Relaxed structures from a DFT study of interstitial Cu at the Ga core of the 30° Shockley partial in GaP (F-43m)

They can include metastable forms and reference structures, such as a clean host or a free molecule. Learned potentials proposed many of the starting structures, and made any amorphous part.

The defect in the dipole's cell (CuGa288P288, net moment 1 μB), relaxed in r2SCAN:
577
Lattice="20.6184 -18.908 0.9328 19.5518 18.908 -0.8187 0 0 15.4207" pbc="T T T"
P 12.016 9.038 -0.343
Ga 27.621 9.846 -0.274
P 16.532 5.893 -0.175
Ga 25.436 6.682 -0.189
P 18.741 9.033 -0.157
P 25.412 9.036 -0.197
Ga 14.259 9.817 -0.226
P 14.286 12.186 -0.205
P 21.068 2.742 -0.061
Ga 16.588 3.533 -0.109
Ga 23.28 3.534 -0.081
P 23.222 5.891 -0.139
Ga 18.762 6.673 -0.141
Ga 20.968 9.818 -0.149
P 20.975 12.178 -0.119
Ga 16.53 12.964 -0.131
Ga 23.198 12.969 -0.143
P 16.594 15.326 -0.05
P 23.232 15.327 -0.073
Ga 18.839 16.129 -0.023
P 12.407 -0.422 0.1
Ga 14.576 0.381 0.052
Ga 21.177 0.384 0.052
Ga 25.821 -2.759 0.245
Ga 12.458 -2.781 0.266
P 28.162 -6.686 0.396
P 30.417 -3.49 0.416
Ga 10.313 -6.01 0.453
Ga 30.402 -5.875 0.493
P 10.31 -3.7 0.457
P 8.072 -6.726 0.574
Ga 5.893 -2.765 0.697
Ga 32.682 -2.749 0.792
P 5.974 -0.397 0.858
Ga 3.811 0.405 0.924
P 32.771 -0.372 1.078
P 39.644 -0.41 1.057
Ga 37.451 0.4 1.108
P 4.066 2.764 1.154
Ga 6.339 3.527 1.226
P 6.388 5.895 1.321
Ga 33.16 3.617 1.423
P 33.199 5.959 1.466
Ga 8.643 6.649 1.497
P 10.976 2.687 1.624
P 30.943 2.9 1.609
Ga 28.754 6.739 1.612
P 28.743 9.081 1.631
Ga 10.894 9.844 1.562
Ga 13.2 3.517 1.73
P 13.16 5.884 1.658
P 26.557 5.906 1.73
Ga 15.396 6.671 1.738
P 15.385 9.036 1.715
Ga 24.299 9.816 1.74
P 17.721 2.744 1.841
Ga 26.603 3.548 1.794
P 19.883 5.887 1.795
Ga 22.105 6.672 1.789
P 22.079 9.029 1.775
Ga 17.621 9.817 1.768
P 17.638 12.18 1.799
P 24.295 12.169 1.768
Ga 19.871 12.968 1.818
P 9.149 -0.591 1.858
P 28.838 -0.408 1.93
P 24.4 2.747 1.851
Ga 19.942 3.528 1.855
P 19.923 15.33 1.897
Ga 22.154 16.132 1.88
P 15.643 -0.401 2.023
P 22.315 -0.407 1.985
Ga 11.241 0.349 1.996
Ga 17.851 0.388 1.989
Ga 24.518 0.39 1.963
P 18.017 -16.141 2.11
Ga 20.244 -15.344 2.083
P 20.231 -3.546 2.109
Ga 15.765 -2.758 2.128
Ga 22.452 -2.764 2.117
P 20.3 -12.984 2.16
Ga 15.867 -12.177 2.212
Ga 22.533 -12.2 2.174
P 15.868 -9.824 2.238
P 22.55 -9.838 2.202
Ga 24.787 -9.061 2.249
Ga 18.09 -9.042 2.199
P 18.066 -6.686 2.184
P 24.775 -6.697 2.225
Ga 20.289 -5.904 2.172
P 13.56 -3.553 2.205
P 26.966 -3.547 2.213
Ga 13.607 -5.909 2.255
Ga 27.01 -5.911 2.297
Ga 29.195 -2.732 2.263
Ga 30.868 0.655 2.284
P 29.28 -9.874 2.394
Ga 11.418 -9.064 2.364
P 11.402 -6.719 2.391
Ga 9.178 -2.848 2.357
P 31.532 -6.682 2.452
Ga 6.957 -5.952 2.518
Ga 33.782 -5.918 2.641
P 6.971 -3.611 2.58
P 33.831 -3.547 2.716
Ga 36.097 -2.78 2.808
Ga 7.24 0.375 2.766
P 2.74 -0.407 2.854
Ga 0.545 0.401 2.907
P 36.284 -0.412 2.984
Ga 34.098 0.413 3.085
P 7.485 2.719 3.16
P 34.239 2.778 3.31
Ga 32.096 6.729 3.417
Ga 9.767 3.436 3.473
P 9.773 5.831 3.459
P 29.856 6.026 3.54
P 12.015 9.036 3.515
Ga 29.871 3.709 3.557
Ga 12.01 6.654 3.561
Ga 14.256 9.823 3.629
Ga 27.632 9.838 3.579
P 14.35 2.735 3.7
P 27.72 2.756 3.712
Ga 16.583 3.524 3.75
P 16.527 5.886 3.682
P 23.228 5.891 3.715
Ga 18.759 6.669 3.715
Ga 25.442 6.686 3.664
P 18.74 9.03 3.698
P 25.416 9.04 3.657
Ga 20.968 9.817 3.706
P 14.276 12.196 3.651
P 20.979 12.178 3.736
Ga 16.52 12.97 3.724
Ga 23.204 12.969 3.711
P 21.073 2.742 3.793
Ga 23.283 3.533 3.773
P 16.571 15.335 3.806
P 23.249 15.331 3.784
Ga 18.814 16.131 3.831
P 19 -0.404 3.911
P 25.59 -0.411 3.929
Ga 14.482 0.381 3.934
Ga 21.203 0.386 3.902
Ga 27.774 0.374 3.877
P 21.336 -16.14 4.005
Ga 23.579 -15.346 4.019
Ga 19.11 -2.761 4.026
P 12.253 -0.419 4.024
Ga 16.911 -15.342 4.05
P 16.962 -12.981 4.124
P 23.643 -12.983 4.104
Ga 19.188 -12.194 4.094
P 19.2 -9.834 4.123
Ga 21.429 -9.052 4.126
P 21.41 -6.692 4.109
Ga 16.952 -5.905 4.112
Ga 23.64 -5.914 4.137
P 23.584 -3.555 4.067
P 16.899 -3.549 4.05
Ga 12.437 -2.771 4.133
Ga 25.81 -2.763 4.107
Ga 25.889 -12.208 4.17
P 25.916 -9.838 4.19
Ga 14.759 -9.045 4.177
P 14.737 -6.694 4.166
P 28.169 -6.676 4.249
P 12.546 -9.841 4.259
Ga 28.16 -9.057 4.295
Ga 10.271 -5.912 4.322
Ga 30.408 -5.849 4.34
P 10.232 -3.543 4.339
P 30.433 -3.455 4.253
P 8.065 -6.722 4.429
Ga 5.928 -2.789 4.546
Ga 32.723 -2.748 4.651
P 6.117 -0.422 4.694
Ga 3.905 0.397 4.772
Ga 30.991 0.623 4.774
P 39.559 -0.406 4.91
P 33.044 -0.416 5.025
Ga 37.356 0.401 4.969
P 4.082 2.762 5.005
Ga 6.343 3.535 5.071
P 6.391 5.902 5.172
Ga 33.181 3.622 5.271
P 33.208 5.962 5.324
Ga 8.644 6.655 5.348
P 30.986 2.875 5.427
Ga 10.893 9.853 5.415
P 10.939 2.666 5.497
P 13.149 5.869 5.517
Ga 28.751 6.743 5.494
P 28.743 9.081 5.496
Ga 13.189 3.496 5.593
Ga 26.599 3.549 5.627
P 19.887 5.887 5.649
P 26.554 5.907 5.586
Ga 15.389 6.663 5.592
Ga 22.108 6.67 5.642
P 15.381 9.03 5.566
P 22.079 9.027 5.63
Ga 17.618 9.814 5.62
Ga 24.299 9.81 5.595
P 17.636 12.177 5.647
P 24.291 12.163 5.627
P 17.732 2.745 5.694
P 24.397 2.746 5.708
Ga 19.951 3.529 5.71
Ga 19.868 12.967 5.668
P 19.917 15.33 5.74
Ga 22.146 16.134 5.723
P 15.687 -0.408 5.831
P 29.057 -0.349 5.765
Ga 17.885 0.389 5.82
Ga 24.496 0.388 5.842
Ga 20.226 -15.343 5.938
P 22.301 -0.409 5.856
P 17.993 -16.141 5.965
P 20.292 -12.982 6.015
Ga 22.526 -12.194 6.029
P 18.068 -6.686 6.043
Ga 20.289 -5.905 6.03
P 13.582 -3.571 6.036
P 20.231 -3.547 5.969
Ga 15.783 -2.766 5.971
Ga 22.451 -2.765 5.976
Ga 11.174 0.35 6.014
Ga 15.872 -12.175 6.068
P 15.871 -9.822 6.097
P 22.55 -9.831 6.057
Ga 24.789 -9.052 6.106
Ga 18.092 -9.042 6.057
P 24.784 -6.686 6.079
Ga 13.621 -5.926 6.098
Ga 27.022 -5.894 6.149
P 26.992 -3.525 6.062
Ga 29.228 -2.692 6.105
P 29.28 -9.869 6.247
Ga 11.424 -9.083 6.194
P 11.416 -6.743 6.193
P 31.529 -6.671 6.304
Ga 6.955 -5.97 6.38
Ga 9.164 -2.894 6.369
Ga 33.779 -5.915 6.508
P 6.951 -3.626 6.46
P 33.823 -3.547 6.596
Ga 36.087 -2.77 6.679
P 2.73 -0.402 6.661
Ga 0.536 0.404 6.718
Ga 7.071 0.4 6.706
P 36.262 -0.403 6.901
Ga 34.064 0.433 7.004
P 7.459 2.733 7.019
P 9.153 -0.602 7.054
P 34.237 2.792 7.178
Ga 9.757 3.454 7.343
P 9.765 5.841 7.315
Ga 32.093 6.728 7.274
Ga 29.886 3.602 7.387
P 29.876 5.954 7.387
Ga 12.008 6.658 7.416
P 12.014 9.04 7.367
Ga 27.622 9.834 7.437
P 16.533 5.894 7.534
Ga 25.439 6.676 7.522
P 25.413 9.031 7.514
Ga 14.258 9.818 7.483
P 14.284 12.186 7.504
P 14.374 2.737 7.551
P 27.709 2.775 7.558
Ga 16.597 3.536 7.6
Ga 23.288 3.531 7.632
P 23.225 5.888 7.573
Ga 18.763 6.674 7.568
P 18.739 9.033 7.552
Ga 20.966 9.816 7.56
P 20.969 12.176 7.59
Ga 16.527 12.965 7.577
Ga 23.191 12.961 7.566
P 23.211 15.32 7.636
Ga 27.871 0.427 7.658
P 21.076 2.741 7.652
P 16.588 15.328 7.654
Ga 18.83 16.13 7.685
P 12.472 -0.448 7.824
P 18.987 -0.401 7.779
P 25.669 -0.397 7.754
Ga 14.627 0.39 7.755
Ga 21.197 0.384 7.773
P 21.334 -16.138 7.851
Ga 16.908 -15.337 7.915
Ga 23.578 -15.344 7.866
P 16.894 -3.546 7.911
P 23.598 -3.545 7.921
Ga 19.108 -2.758 7.885
P 16.963 -12.977 7.983
P 23.642 -12.982 7.954
Ga 19.189 -12.191 7.952
Ga 25.889 -12.211 8.024
P 19.204 -9.831 7.98
P 25.915 -9.84 8.045
Ga 14.754 -9.048 8.035
Ga 21.432 -9.048 7.983
P 14.732 -6.694 8.026
P 21.417 -6.687 7.964
Ga 16.949 -5.904 7.97
Ga 23.648 -5.907 7.991
Ga 12.496 -2.813 7.978
Ga 25.827 -2.753 7.953
P 12.534 -9.832 8.119
Ga 28.159 -9.056 8.149
P 28.167 -6.674 8.104
P 30.423 -3.455 8.112
Ga 10.321 -6.06 8.158
Ga 30.406 -5.846 8.197
P 10.349 -3.748 8.162
P 8.072 -6.737 8.283
Ga 5.867 -2.791 8.403
Ga 32.694 -2.715 8.52
P 5.902 -0.415 8.554
Ga 3.753 0.421 8.639
P 39.628 -0.409 8.761
Ga 37.438 0.401 8.805
P 32.88 -0.361 8.9
P 4.058 2.771 8.865
Ga 6.334 3.534 8.939
P 6.385 5.9 9.033
Ga 33.175 3.613 9.142
P 33.206 5.957 9.183
Ga 8.64 6.656 9.209
P 9.216 -0.607 9.328
P 10.987 2.693 9.328
P 30.959 2.898 9.323
Ga 28.759 6.738 9.322
P 28.746 9.078 9.343
Ga 10.894 9.852 9.27
Ga 13.215 3.523 9.441
P 13.163 5.888 9.367
P 26.562 5.904 9.443
Ga 15.4 6.673 9.447
P 15.386 9.037 9.423
Ga 24.301 9.817 9.449
Ga 26.615 3.546 9.501
P 19.885 5.89 9.504
Ga 22.107 6.675 9.498
P 22.08 9.032 9.484
Ga 17.622 9.818 9.477
P 17.637 12.18 9.507
P 24.297 12.172 9.476
Ga 19.869 12.968 9.528
P 28.899 -0.398 9.637
P 17.728 2.747 9.551
P 24.413 2.746 9.566
Ga 19.948 3.532 9.564
P 19.916 15.329 9.604
Ga 22.145 16.13 9.592
P 15.672 -0.403 9.727
P 22.348 -0.402 9.706
Ga 11.314 0.366 9.678
Ga 17.873 0.391 9.697
Ga 24.565 0.39 9.684
P 18.01 -16.14 9.818
Ga 20.236 -15.341 9.793
P 20.24 -3.542 9.823
Ga 15.784 -2.761 9.837
Ga 22.463 -2.76 9.83
P 20.297 -12.981 9.871
Ga 15.87 -12.176 9.926
Ga 22.53 -12.196 9.886
P 22.551 -9.834 9.914
Ga 18.093 -9.041 9.911
P 18.072 -6.684 9.897
P 24.779 -6.69 9.936
Ga 20.294 -5.901 9.885
P 13.583 -3.568 9.918
P 26.976 -3.54 9.922
Ga 30.954 0.628 9.867
P 15.872 -9.823 9.952
Ga 24.787 -9.055 9.961
Ga 13.619 -5.923 9.964
Ga 27.015 -5.904 10.006
Ga 9.199 -2.896 10.016
Ga 29.208 -2.726 9.97
P 29.279 -9.868 10.103
Ga 11.425 -9.079 10.074
P 11.416 -6.738 10.097
P 31.533 -6.671 10.157
Ga 6.962 -5.955 10.226
P 6.977 -3.606 10.278
Ga 33.786 -5.92 10.354
P 33.842 -3.554 10.428
Ga 7.212 0.378 10.365
Ga 36.109 -2.783 10.524
P 2.716 -0.409 10.565
Ga 0.529 0.404 10.614
P 36.352 -0.422 10.718
Ga 34.175 0.371 10.784
P 7.505 2.703 10.852
P 34.257 2.757 11.023
Ga 32.105 6.735 11.131
Ga 9.789 3.443 11.188
P 9.775 5.835 11.164
P 12.016 9.039 11.222
Ga 29.894 3.72 11.263
P 29.865 6.035 11.252
Ga 12.014 6.657 11.27
Ga 14.258 9.82 11.339
Ga 27.632 9.843 11.288
P 14.359 2.741 11.408
P 27.742 2.779 11.433
P 16.531 5.89 11.391
P 23.228 5.894 11.424
Ga 18.761 6.673 11.424
Ga 25.443 6.689 11.373
P 18.742 9.034 11.407
P 25.417 9.043 11.367
Ga 20.97 9.82 11.416
P 14.28 12.19 11.361
P 20.981 12.181 11.445
Ga 16.524 12.965 11.437
Ga 23.208 12.973 11.421
P 21.075 2.745 11.502
Ga 16.589 3.53 11.458
Ga 23.285 3.536 11.481
P 16.58 15.327 11.52
P 23.256 15.334 11.487
Ga 18.822 16.128 11.547
P 19.004 -0.401 11.625
Ga 14.504 0.388 11.62
Ga 21.208 0.388 11.611
Ga 27.866 0.415 11.591
P 21.332 -16.137 11.713
Ga 23.576 -15.343 11.733
Ga 19.113 -2.758 11.739
P 12.289 -0.421 11.686
P 25.666 -0.398 11.662
Ga 16.914 -15.341 11.764
P 16.967 -12.979 11.837
P 23.642 -12.981 11.815
Ga 19.191 -12.191 11.807
P 19.203 -9.83 11.836
Ga 21.432 -9.047 11.838
P 21.416 -6.685 11.821
Ga 16.954 -5.902 11.825
Ga 23.648 -5.906 11.849
P 16.902 -3.546 11.767
P 23.598 -3.544 11.781
Ga 12.446 -2.776 11.829
Ga 25.829 -2.757 11.82
Ga 25.888 -12.207 11.885
P 25.917 -9.837 11.901
Ga 14.763 -9.042 11.891
P 14.74 -6.692 11.883
P 12.55 -9.836 11.978
Ga 28.161 -9.055 12.007
P 28.172 -6.672 11.959
Ga 10.276 -5.914 12.01
P 10.241 -3.546 12.01
P 30.441 -3.45 11.968
P 8.067 -6.716 12.138
Ga 30.413 -5.847 12.051
Ga 5.936 -2.781 12.254
Ga 31.083 0.674 12.349
Ga 32.735 -2.752 12.36
P 6.148 -0.416 12.35
Ga 3.923 0.394 12.454
P 39.589 -0.41 12.636
P 33.107 -0.422 12.74
Ga 37.399 0.402 12.689
P 4.089 2.757 12.71
Ga 6.356 3.516 12.782
P 6.396 5.889 12.876
Ga 33.207 3.623 12.977
P 33.217 5.965 13.038
P 31.004 2.892 13.145
Ga 8.647 6.65 13.06
Ga 10.894 9.848 13.125
P 10.961 2.688 13.193
P 13.157 5.879 13.226
Ga 28.75 6.751 13.201
P 28.742 9.09 13.207
Ga 13.197 3.51 13.303
Ga 26.594 3.557 13.341
P 26.553 5.914 13.296
Ga 15.395 6.669 13.303
P 15.385 9.034 13.278
P 22.08 9.03 13.34
Ga 17.622 9.815 13.332
Ga 24.3 9.816 13.305
P 24.295 12.169 13.337
P 17.727 2.747 13.405
P 24.395 2.75 13.416
Ga 19.947 3.53 13.418
P 19.886 5.889 13.359
Ga 22.107 6.673 13.351
P 17.642 12.178 13.361
Ga 19.874 12.969 13.381
Ga 22.162 16.136 13.436
P 15.665 -0.402 13.545
Ga 17.867 0.39 13.528
Ga 24.498 0.392 13.542
P 19.93 15.33 13.453
P 22.302 -0.407 13.561
P 29.163 -0.354 13.596
Ga 11.154 0.355 13.616
P 18.003 -16.139 13.679
Ga 20.233 -15.341 13.652
P 20.296 -12.98 13.727
Ga 22.529 -12.193 13.742
Ga 20.29 -5.902 13.742
P 20.231 -3.544 13.681
Ga 15.771 -2.759 13.68
Ga 22.452 -2.763 13.686
Ga 15.878 -12.169 13.78
P 15.873 -9.818 13.811
P 22.553 -9.83 13.769
Ga 24.791 -9.051 13.817
Ga 18.093 -9.038 13.769
P 18.067 -6.682 13.756
P 24.787 -6.684 13.791
Ga 13.613 -5.913 13.809
P 13.568 -3.558 13.752
P 27 -3.524 13.779
Ga 29.246 -2.721 13.841
Ga 11.419 -9.063 13.905
P 11.405 -6.72 13.906
Ga 27.026 -5.896 13.862
P 29.281 -9.874 13.957
P 31.53 -6.676 14.015
Ga 9.172 -2.85 14.027
Ga 6.957 -5.952 14.091
Ga 33.782 -5.926 14.217
P 6.964 -3.612 14.165
P 33.832 -3.558 14.302
Ga 36.098 -2.781 14.392
P 2.769 -0.402 14.367
Ga 0.57 0.401 14.435
Ga 7.138 0.385 14.381
P 9.216 -0.582 14.487
P 36.309 -0.416 14.617
Ga 34.132 0.433 14.694
P 7.471 2.726 14.729
Cu 31.086 0.099 14.912
P 34.248 2.79 14.893
Ga 9.765 3.442 15.05
P 9.77 5.835 15.024
Ga 32.089 6.737 14.98
Ga 29.875 3.609 15.099
P 29.871 5.96 15.094
Ga 12.009 6.657 15.126
P 14.367 2.736 15.263
P 27.698 2.777 15.268
Ga 27.818 0.428 15.397
P 18.967 -0.4 15.486
P 25.632 -0.405 15.463
P 21.344 -16.14 15.562
Ga 23.589 -15.35 15.577
Ga 16.919 -15.336 15.628
P 16.881 -3.542 15.621
P 23.593 -3.549 15.631
Ga 19.097 -2.757 15.594
P 16.967 -12.976 15.694
P 23.647 -12.987 15.663
Ga 19.192 -12.191 15.664
Ga 25.894 -12.22 15.732
P 19.204 -9.831 15.691
Ga 14.749 -9.04 15.745
Ga 21.432 -9.049 15.693
P 14.722 -6.685 15.738
P 21.416 -6.689 15.675
Ga 16.94 -5.899 15.68
Ga 23.646 -5.91 15.702
P 12.528 -9.821 15.828
P 25.915 -9.848 15.754
Ga 28.158 -9.066 15.86
